Calculated properties

Within GGA-PBEsol, a P-for-S substitution (P_S) in tetragonal Al2 S1 Se2 [I41md, #109] (1 out of 6) (remark: doubtful) is found to have a calculated widest gap in the density of states around E_F of 1.593 eV. Within r2SCAN0, Fe substituting for Te (site 1 of 5) in Ga7Te10 [R32] (1 in 20) (remark: doubtful) is found to have a calculated widest gap in the density of states around E_F of 2.082 eV and a calculated HOMO-LUMO energy gap ΔE_HL of 2.082 eV.